DFT results

[DFT-r2SCAN] rock-salt TiN, Co substituting for Ti (remark: not checked against measurements): relaxation volume = -0.7 Å³, local moment on the solute = 2.0 μB, change in the total moment from the defect = 2.5 μB, slope of the formation energy with tensile biaxial strain in the (001) plane = 20 meV/%, slope of the formation energy with tensile strain under uniaxial stress along [100] = 8 meV/%
[DFT-PBEsol] diamond cubic Si in Fd-3m, C on Si's site next to a vacancy of Si, in the lowest form on its migration path (remark: a rival form or path lies close; the same calculation in r2SCAN missed its lab check): relaxation volume (charge 0) = -34.0 Å³
[DFT-HSE06] α-quartz SiO2, O vacancy, most stable geometry for each charge state (remark: not checked against measurements): relaxation volume (charge +2, Fermi level at the valence band top) = -4.4 Å³, relaxation volume (charge +2, Fermi level at the conduction band bottom) = 29.3 Å³, slope of the formation energy with tensile biaxial strain in the (001) plane (charge +2, Fermi level at the valence band top) = 19 meV/%, slope of the formation energy with tensile strain under uniaxial stress along [100] (charge +2, Fermi level at the valence band top, minimum over orientations) = -12 meV/%, slope of the formation energy with tensile strain under uniaxial stress along [100] (charge +2, Fermi level at the valence band top, maximum over orientations) = 33 meV/%
[DFT-HSE06] wurtzite GaN in P63mc, P on N's site, in its lowest form at each charge (remark: not checked against measurements): relaxation volume (charge +1, Fermi level at the valence band top) = 14.6 Å³, relaxation volume (charge +1, Fermi level at the conduction band bottom) = 20.7 Å³, slope of the formation energy with tensile biaxial strain in the (001) plane (charge +1, Fermi level at the valence band top) = -253 meV/%, slope of the formation energy with tensile strain under uniaxial stress along [100] (charge +1, Fermi level at the valence band top, minimum over orientations) = -109 meV/%, slope of the formation energy with tensile strain under uniaxial stress along [100] (charge +1, Fermi level at the valence band top, maximum over orientations) = -40 meV/%